First-principles data

PBEsol on HSE06 geometries run on quartz (SiO2) in P3_221, magnesium–boron complex (Mg_Si–B_Si), q = 0, S = 1/2, approximately C1 symmetry finished: spin population summed over all B atoms = 0.00 electrons, spin population summed over all Mg atoms = 0.00 electrons, spin population summed over all O atoms = 1.00 electrons, spin population summed over all Si atoms = 0.01 electrons
HSE06 run on h-BN in P6_3/mmc, nitrogen vacancy defect (Vac_N), S = 1/2 center of roughly Cs symmetry in charge state 0, lattice constants from experiment finished: spin population summed over all B atoms = 0.87 electrons, spin population summed over all N atoms = 0.13 electrons
HSE06 run on β-SiC, substitutional boron on the silicon site (B_Si), 3C structure, defect charge 0, electron spin 1/2, nearly C3v-symmetric finished: spin population summed over all B atoms = 0.03 electrons, spin population summed over all C atoms = 0.91 electrons, spin population summed over all Si atoms = 0.06 electrons